Simulation summary

We ran r2SCAN+D3(BJ) on Cl8 Hf1 Zr1 (P2, no. 3) (remark: doubtful) and found that its hole conductivity effective mass (directional harmonic mean) is 1.947 m_e.